Calculations on scheelite-type yttrium vanadate with DFT-PBEsol yield a lowest zone-centre optic mode frequency (negative when imaginary) of 149.3 1/cm, a mean clamped-ion dielectric constant of 5.101, a directionally averaged long-wavelength refractive index of 2.259 and an extraordinary minus ordinary refractive index of -0.101. When YVO4 (I41/amd) is measured, the refractive index is 1.97 (at 800 nm) and the size of the birefringence is 0.2225 (single crystal, at 633 nm, 298 K). Calculations on Ge3Si5 (Cmm2, #35) (pressurized to 4 GPa) with Tersoff (force field) yield a lowest zone-centre optic mode frequency (negative when imaginary) of 173.1 1/cm. Calculations on double perovskite Ba2ScNbO6 (under biaxial strain of +1.6% in the (001) plane, other dimensions fixed) with DFT-PBEsol yield a lowest zone-centre optic mode frequency (negative when imaginary) of 79.64 1/cm, a mean clamped-ion dielectric constant of 5.248, a directionally averaged long-wavelength refractive index of 2.291 and an extraordinary minus ordinary refractive index of 0.009. Calculations on K4TiSe4 (P-43m, #215) with DFT-PBEsol yield a lowest zone-centre optic mode frequency (negative when imaginary) of 34.53 1/cm and a mean clamped-ion dielectric constant of 4.042. Calculations on InGa3P4 (Amm2) with GFN1-xTB (tight binding) yield a lowest zone-centre optic mode frequency (negative when imaginary) of 53.15 1/cm. Calculations on 2H-tungsten(IV) selenide (P6_3/mmc, #194) (under biaxial strain of +2% in the (0001) plane, other dimensions fixed) with PET-OMat-S+D3(BJ) (machine-learned potential) yield a lowest zone-centre optic mode frequency (negative when imaginary) of 19.52 1/cm. Calculations on Na2TaNbS6 (Fm-3m, #225) with DFT-PBE yield a lowest zone-centre optic mode frequency (negative when imaginary) of -96.51 1/cm. With PET-MAD-S 1.6 (machine-learned potential), we obtain for Mo6AlSn (Pm-3, #200) a lowest zone-centre optic mode frequency (negative when imaginary) of 135.0 1/cm. Calculations on SrAl2HfO6 (P4/mmm, #123) (pressurized to 6 GPa) with PET-OMAD-S (machine-learned potential) yield a lowest zone-centre optic mode frequency (negative when imaginary) of -216.7 1/cm. With MACE-MPA-0 (machine-learned potential), we obtain for NbCr2Si6 (C222, #21) a lowest zone-centre optic mode frequency (negative when imaginary) of 180.8 1/cm. With MACE-MPA-0 (machine-learned potential), we obtain for KNa2AuO2 (I4mm, #107) a lowest zone-centre optic mode frequency (negative when imaginary) of 93.44 1/cm. With DFT-PBEsol, we obtain for YAlN2 (P4/mmm, #123) (cell parameters taken from YScN2) a lowest zone-centre optic mode frequency (negative when imaginary) of -323.1 1/cm.